Computed values

Q: What does ωB97X-D3(BJ) give for gaseous SnH3(NiPr2)⁺ (doublet, cation of: (diisopropylamido)trihydridotin)?
A: The Sn(center)–H(ligand) distance is 1.683 Å, the R_Sn–N is 2.157 Å, the smallest angle subtended at tin by two bonded hydrogen atoms is 115 deg, the max. bond angle H-Sn-H is 116 deg, the smallest H–Sn–N valence angle is 101 deg and the widest H–Sn–N angle is 104 deg.

Q: What does hybrid DFT (HSE06) give for regular O site near the interface between amorphous InGaZnO4 and amorphous HfO2 on top of it (6.5 Å into the amorphous InGaZnO4 from interface 2, total charge +1, reaction: O-H → H on another O, sought towards the channel's middle) (remark: one path at one site in one model; not checked against measurements)?
A: The barrier for the forward reaction is 0.38 eV, the backward barrier is 0.79 eV and the reaction energy is -0.41 eV.

Q: What does r2SCAN+rVV10 give for the band of the rock of CH3 bonded to C (the higher in wavenumber of 2 such; 2 modes per cell) at the reacting site after the step N-H* + Hf(MeCp)2Me(OMe) → N-Hf(MeCp)2(OMe)* + CH4 on β-Si3N4(0001) surface terminated with 6.0 NH2 and 6.0 NH per nm² (1.5 nm² per periodic cell) (remark: such values missed their lab check in r2SCAN+rVV10; the product may have lower forms)?
A: The intensity-weighted mean harmonic frequency is 1042 1/cm and the harmonic frequency with H replaced by D is 860 1/cm.

Task: estimate the LAK + Landauer transport result for Al substituting for Sc at the asymmetric 35.4° grain boundary (1 -4 1)/(-11 -4 5) (Σ27) in L12 Al3Sc (lowest-energy configuration found, 0.94 antisites/nm²) (remark: the same calculation in r2SCAN missed its lab check on pure metals' clean boundaries).
Answer: resistance–area product (RA) 1.65 fΩ m², average reflection probability R for electrons incident from the (1 -4 1) grain 49.1 %, average reflection probability R for electrons incident from the (-11 -4 5) grain 47.9 % and Landauer conductance per unit area 0.2933 ×10¹⁵ S/m²